DFT results

HISS gives V_Si near the SiO₂/Si₀.₅Ge₀.₅(001) interface (Si₀.₅Ge₀.₅ strain-relaxed) (8.9 Å into the Si0.5Ge0.5 from interface 2, at a site bonded to 2 Ge + 2 Si) (remark: one site in one model; one charge is only metastable; a nearby site is lower; a lower state of another sort isn't counted; the same calculation in HSE06 missed its lab check) a -2/-3 CTL relative to the Si₀.₅Ge₀.₅ VBM of 1.27 eV and a -3/-4 CTL relative to the Si₀.₅Ge₀.₅ VBM of 1.66 eV.